Calculated properties

| Formula | Space group | Case | Functional | Remark | Pair binding energy (S(O)[2+] + O(i)[0] -> (S(O)-O(i))[2+], > 0 is attractive) [eV] |
|---|---|---|---|---|---|
| monoclinic HfO2 | P21/c | O self-interstitial adjacent to S replacing O | r2SCAN | S_O–O_i(+2) has rearranged away from the named sites | 3.76 |